Simulation summary

PBE gives a neutral vacancy on the Ga sublattice in calcite-type gallium borate in R-3c (40-atom cell) a computed widest gap in the density of states around E$_F$ of 3.895 eV and a computed ε(lowest unoccupied) − ε(highest occupied) of 0.000 eV.

PBEsol gives a (11-20)-oriented surface of hafnium zirconium titanium nitride HfZrTi$_2$N$_4$ in R-3m (4.7 Å film) an electron work function of 3.27 eV.

PBE+D3(BJ) predicts that a neutral vacancy on the P sublattice in chalcopyrite ZGP (32-atom cell, from the pure elements) (remark: doubtful: it includes the strain energy of another functional's geometry) has an energy of formation of 2.05 eV.

PBE predicts that Cu incorporated on the Pt sublattice in Co-Pt-Ni compound CoPtNi in P3m1 (1 in 9) (remark: doubtful) has a substitution energy of 0.19 eV.

MACE-MPA-0 (machine-learned potential) predicts that Ti$_2$CN in P-3m1 has a mean atomic volume of 9.8 Å3/atom.

PET-OMat-S (machine-learned potential) gives SnGe$_4$C in Cm a formation energy from the elements of 0.44 eV/atom.

In the lab, MnB2 (P6/mmm) shows a = 3.007, c = 3.037 Å (AlB2 type). PBEsol predicts that MnB2 in P6/mmm has an a-axis length of 2.991 Å and a length of lattice vector c of 2.897 Å.

PBEsol gives a (100)-oriented surface of cobalt indium antimonide Co$_2$InSb in P2$_1$ (9.9 Å film) an electron work function of 4.22 eV.